{"compound": "α-cristobalite SiO2(101) with 4.9 Q³ silanols/nm²", "system": "C atom (in C5H13OSi; bonded to 3 H and C; one of 2 alike) of the adsorbed product of the step O-SiMe2(NMe2)* + iPrOH → O-SiMe2(OiPr)* + HNMe2 (earlier: SiMe2(NMe2)2 binds at O-H and loses NMe2 as HNMe2), coverage 0.61 per nm²", "method": "PBEsol ΔSCF on r²SCAN+rVV10 geometries", "remark": "not checked against measurements; the product may have lower forms", "core-level C 1s binding-energy shift (relative to C bonded to 3 H and C in gaseous iPrOH) [eV]": -0.10}
{"compound": "aminated (001) surface of monoclinic HfO2 with 3.8 bridging NH2 and 3.8 bridging OH groups per nm²", "system": "C atom (in C5H7O2; bonded to H and 2 C) of reacted acetylacetone (enol) (split into C5H7O2 (on Hf) and H (on N)), coverage 0.95 per nm²", "method": "HSE06 ΔSCF on r²SCAN+rVV10 geometries", "remark": "not checked against measurements; the surface is metastable, as it has a lower form; other products may be lower", "BE(C 1s) − BE(C 1s of C bonded to H and 2 C in Hacac gas) [eV]": -0.77}
{"compound": "O(2×2)/Ru(0001) surface with hcp-site O at 1/4 ML coverage", "system": "C atom (in C9H15Pt; bonded to H, 2 C and Pt; one of 4 alike) of the adsorbed product of the step Pt(MeCp)Me3 → C9H15Pt* + H* (Pt(MeCp)Me3 dissociates at a C-H bond of the ring's methyl), coverage 0.99 per nm²", "method": "r²SCAN ΔSCF on r²SCAN+rVV10 geometries", "remark": "not checked against measurements; the product may have lower forms", "core-level C 1s binding-energy shift (relative to C bonded to H, 2 C and Pt in gaseous Pt(MeCp)Me3, 1.43, 1.43 and 2.33 Å from its heavy neighbours, after adding the adsorbate-free surface's work function) [eV]": -0.20, "initial-state part of the C 1s shift (relative to C bonded to H, 2 C and Pt in gaseous Pt(MeCp)Me3, 1.43, 1.43 and 2.33 Å from its heavy neighbours, after adding the adsorbate-free surface's work function) [eV]": 1.52, "final-state (screening) part of the C 1s shift (relative to C bonded to H, 2 C and Pt in gaseous Pt(MeCp)Me3, 1.43, 1.43 and 2.33 Å from its heavy neighbours, after adding the adsorbate-free surface's work function) [eV]": -1.72}
{"compound": "p(2×2) asymmetric-dimer reconstruction of clean Si(100)", "system": "C atom (bonded to H and 2 C, and to Si of the surface) of intact adsorbed RuCp2, coverage 0.85 per nm²", "method": "r²SCAN ΔSCF on r²SCAN+rVV10 geometries", "remark": "not checked against measurements; partly dissociated, with a bond stretched by over 18%", "core-level C 1s binding-energy shift (relative to C bonded to H, 2 C and Ru in gaseous RuCp2) [eV]": -0.88, "initial-state part of the C 1s shift (relative to C bonded to H, 2 C and Ru in gaseous RuCp2) [eV]": 0.84, "final-state (screening) part of the C 1s shift (relative to C bonded to H, 2 C and Ru in gaseous RuCp2) [eV]": -1.72}